First-principles data

Compound	Symmetry	Functional	Result
orthorhombic ScVAs	Pnma	r²SCAN	orbital-resolved DOS at E_F for Sc 3d (eV⁻¹ per Sc atom) 0.61; orbital-resolved DOS at E_F for V 3d (eV⁻¹ per V atom) 0.78; orbital-resolved DOS at E_F for As 4s (eV⁻¹ per As atom) 0.006; orbital-resolved DOS at E_F for As 4p (eV⁻¹ per As atom) 0.056
monoclinic Na3LiU2S6	C2/m	r²SCAN	orbital-resolved DOS at E_F for U 6d (eV⁻¹ per U atom) 0.056; orbital-resolved DOS at E_F for U 5f (eV⁻¹ per U atom) 0.87; orbital-resolved DOS at E_F for S 3p (eV⁻¹ per S atom) 0.038
Au5Ge	C2	r²SCAN	orbital-resolved DOS at E_F for Au 5d (eV⁻¹ per Au atom) 0.085; orbital-resolved DOS at E_F for Ge 4s (eV⁻¹ per Ge atom) 0.065; orbital-resolved DOS at E_F for Ge 4p (eV⁻¹ per Ge atom) 0.42
α-MnAs	-	r²SCAN	orbital-resolved DOS at E_F for Mn 3d (eV⁻¹ per Mn atom) 0.42; orbital-resolved DOS at E_F for As 4s (eV⁻¹ per As atom) 0.022; orbital-resolved DOS at E_F for As 4p (eV⁻¹ per As atom) 0.29